rhombohedral In5N3As2 [#160] by GGA-PBEsol -> E_f 0.11 eV/atom
tetragonal nickel gallium phosphide Ni5GaP [#123], biaxially strained by -0.8% in the (100) plane by PET-OMat-S (machine-learned potential) -> E_strained − E_unstrained 1.244 meV/atom, average in-plane stress (tensile positive) -2.176 GPa
orthorhombic ordered InTe0.5Se0.5 [#69], biaxially strained by -1.5% in the (010) plane by r²SCAN -> longest Se–X distance (X = first-shell neighbor) 2.622 angstrom, ε⊥ (normal to the (010) plane) 1.131 %
tetragonal HgCoC4N4Se4 [#82] by GGA-PBEsol (remark: doubtful) -> hole eff. mass (directional harmonic avg.) 2.236 m_e
orthorhombic Cs4Mg2Cd2BiSb3 [#42], at 1.5 GPa by HSE -> calculated Eg^dir 0.754 eV
tetragonal iron silicide Fe7Si [#139] by PET-OMat-S (machine-learned potential) -> lowest zone-center optical phonon frequency (negative if imaginary) 168.6 cm-1
Hf3NbO8 [P-4m2], -1.5% biaxial strain in the (001) plane by GGA-PBEsol -> calculated band-gap energy 0.00 eV
tetragonal intermetallic Zn4NiCuGa2 [#123] by r²SCAN -> E_f 0.00 eV/atom
tetragonal intermetallic Zr5PtFe4 [#123], in the ferromagnetic phase by rMS-RPBEl -> DOS near EF (about ±0.4 eV) 0.666 states/eV per atom, spin polarization near EF 22.40 %, maximum spin magnetic moment on a single atom 1.323 Bohr magnetons
orthorhombic VPSe [#71], biaxially strained by +1.5% in the (001) plane by PBEsol+DMFT -> largest paramagnetic-state d-shell local moment at long times 0.468 Bohr magnetons, maximum instantaneous local moment of a d shell 1.873 Bohr magnetons, quasiparticle mass enhancement 1.425
tetragonal intermetallic CrIr2 [#139] by GGA-PBEsol -> density ρ 18.35 g/cm³, nearest-neighbor distance averaged over all atoms 2.576 angstrom, a 2.669 angstrom, lattice parameter c 11.09 angstrom, Ir-site bond length averaged over the 12 nearest neighbours 2.674 angstrom
cubic copper vanadium oxide CuVO3 [#204], biaxially strained by -0.8% in the (111) plane by MACE-MPA-0 (machine-learned potential) (remark: doubtful: the cells may differ in a second way, such as a distortion that only some of them made, so their differences needn't come from the stated change) -> cell volume per atom 10.0 Å^3/atom
tetragonal gold gallium sulfide AuGaS2 [#122] by HSE (remark: doubtful: two programs disagree under PBEsol) -> nearest-neighbor distance averaged over all atoms 2.350 angstrom, lattice parameter c 10.64 angstrom
tetragonal WO3 (tungsten trioxide) [#113], biaxially strained by +0.5% in the (110) plane by HSE -> a 7.562 angstrom, lattice parameter c 3.910 angstrom, density ρ 6.888 g/cm³, nearest-neighbor distance averaged over all atoms 1.783 angstrom, shortest O–neighbor distance in the first coordination shell 1.756 angstrom, longest O–X distance (X = first-shell neighbor) 2.010 angstrom; vs expt.: unstrained WO3 (P21/c): density 7.16 g/cm³ (crystalline, approximate)
hexagonal LaSeH [#187] by SCAN -> E_f -1.73 eV/atom
monoclinic thallium telluride Tl2Te5 [#12] by GGA-PBEsol -> DOS near EF (about ±0.2 eV) 0.382 states/eV per atom
cubic Sc4SiTe3 [#221] by WC -> DOS near EF (about ±0.2 eV) 0.451 states/eV per atom
tetragonal intermetallic Cu2NiSn [#123], uniaxial strain ε = -4.5% along [110] by r²SCAN -> lowest zone-center optical phonon frequency (negative if imaginary) 117.1 cm-1
rhombohedral intermetallic Hf3Ru4Zn [#166], biaxially strained by +3% in the (0001) plane by GGA-PBEsol -> cell volume per atom 16.2 Å^3/atom
monoclinic Al2In4SbPAs4 [#8] by MACE-MPA-0 (machine-learned potential) -> Debye temperature from elastic wave velocities 248.5 K
cubic cobalt germanide Co7Ge [#225] by r²SCAN -> density ρ 9.013 g/cm³, nearest-neighbor distance averaged over all atoms 2.509 angstrom, a 7.097 angstrom, Ge-site bond length averaged over the 12 nearest neighbours 2.509 angstrom
AuAgBr5 [C2/m], +0.8% biaxial strain in the (100) plane by r2SCAN+D3(BJ) -> longest Au–X distance (X = first-shell neighbor) 2.450 angstrom, ε⊥ (normal to the (100) plane) -0.631 %
AuCrTe2 [Cm] by PBEsol+DMFT (remark: not the ground state) -> largest paramagnetic-state d-shell local moment at long times 3.583 Bohr magnetons, maximum instantaneous local moment of a d shell 3.770 Bohr magnetons
LaTa2Ge2 [I4/mmm], -1.5% biaxial strain in the (100) plane by r²SCAN -> lattice parameter c 12.04 angstrom, density ρ 10.48 g/cm³, nearest-neighbor distance averaged over all atoms 2.741 angstrom, shortest La–neighbor distance in the first coordination shell 3.190 angstrom, longest La–X distance (X = first-shell neighbor) 3.190 angstrom, ε⊥ (normal to the (100) plane) 1.913 %
orthorhombic intermetallic Ta3V2Al6 [#65] by GGA-PBEsol -> cell volume per atom 15.5 Å^3/atom
Ba4Si2N4Br2ICl [P1], on the lattice of Ba4C2N4Br2ICl by B3LYP -> calculated Eg^dir 4.040 eV
TaSn2S6 [R-3] by HSE12s -> DOS near EF (about ±0.2 eV) 0.194 states/eV per atom
trigonal Nb2Re2STe7 [#156] by r²SCAN (remark: doubtful) -> net magnetization 0.26 μ_B/atom
trigonal hafnium tantalum bismuth arsenide Hf3TaBi2As2 [#156] by optB88-vdW -> calculated band-gap energy 0.00 eV
monoclinic Al8N4AsP3 [#8], uniaxial strain ε = +0.75% along [010] by OFR2 -> cell volume per atom 14.9 Å^3/atom
tetragonal intermetallic Co2AgCu [#99] by SevenNet-l3i5 (machine-learned potential) -> cell volume per atom 13.2 Å^3/atom
orthorhombic Ce2Li2O2TeS [#74] by r2SCAN+SOC -> maximum spin magnetic moment on a single atom 0.928 Bohr magnetons, largest orbital moment magnitude on any atom 0.209 Bohr magnetons